First-principles data

r²SCAN gives the 193Ir Mössbauer resonance in IrUSi₃ (space group I4mm) an Ir isomer shift relative to Ir metal of 0.74 mm/s.
r²SCAN gives the 193Ir Mössbauer resonance in Ir₂HoSi₂ (space group I4/mmm) an Ir isomer shift relative to Ir metal of -0.07 mm/s.
r²SCAN predicts that the 193Ir Mössbauer resonance in SnGaIrCa (space group Cmc2₁) has an Ir isomer shift relative to Ir metal of 0.30 mm/s.
r²SCAN predicts that the 193Ir Mössbauer resonance in InIr₂La₂ (space group Immm) has an Ir isomer shift relative to Ir metal of 1.28 mm/s.